We ran r²SCAN on an O atom (bonded to 1 In and 2 Ga at 1.89 to 2.17 Å) in amorphous InGaZnO4 (cooled at 3 K/ps) (defect-free, quenched sample 3) (remark: such values missed their lab check; a learned potential made the glass) and found that its ¹⁷O quadrupole coupling constant (C_Q) is 5.14 MHz and its EFG asymmetry parameter η is 0.48.